Simulation summary

| compound | symmetry | theory | offset of the lowest direct gap above the band gap calculated with DD-RSH-CAM [eV] |
|---|---|---|---|
| BaNiP2 | Pmma | DD-RSH-CAM with spin-orbit coupling | 0.96 |
| Ba3PbS4 | Pm-3m | DD-RSH-CAM with spin-orbit coupling | 0.00 |
| K6MgCl8 | I4/mmm | DD-RSH-CAM | 0.38 |
| In4SeS3 | R3m | DD-RSH-CAM with spin-orbit coupling | 0.00 |
| Bi2O3 | C2/c | DD-RSH-CAM with spin-orbit coupling | 0.11 |
| BeTi4O9 | C2/c | DD-RSH-CAM | 0.11 |
| SrThP2 | R-3m | DD-RSH-CAM with spin-orbit coupling | 0.29 |
| Cd5P2I4 | C222 | DD-RSH-CAM with spin-orbit coupling | 0.00 |
| PbTi2GeO6 | R3 | DD-RSH-CAM with spin-orbit coupling | 0.54 |
| ZrSnO4 | P2/c | DD-RSH-CAM with spin-orbit coupling | 0.00 |
| Sr4V2O4(Se2O5)(SeO3)4 | Fdd2 | DD-RSH-CAM with spin-orbit coupling | 0.00 |
| Mg5Al6O14 | P-1 | DD-RSH-CAM | 0.01 |
| Ca4Sb2S | I-42d | DD-RSH-CAM with spin-orbit coupling | 0.00 |
| TiRuTe | F-43m | DD-RSH-CAM with spin-orbit coupling | 0.20 |
| BaSiBr | I-4 | DD-RSH-CAM with spin-orbit coupling | 0.06 |
| Mg5Ga6O14 | P-1 | DD-RSH-CAM with spin-orbit coupling | 0.01 |
| LaMg2NbN4 | Pmn21 | DD-RSH-CAM with spin-orbit coupling | 0.21 |
| aluminium orthoborate (AlBO3) | C2/m | DD-RSH-CAM | 0.00 |
| beryllium selenate (BeSeO4) | I-4 | DD-RSH-CAM with spin-orbit coupling | 0.39 |
| Cd4BeTe5 | I-4 | DD-RSH-CAM with spin-orbit coupling | 0.00 |
| BN | Imm2 | DD-RSH-CAM | 0.01 |
| InGeSiP | Pmm2 | DD-RSH-CAM with spin-orbit coupling | 0.00 |
| boron monophosphide (BP) | P63mc | DD-RSH-CAM | 1.97 |
| K2(NO3)(N3) | Pmc21 | DD-RSH-CAM | 0.15 |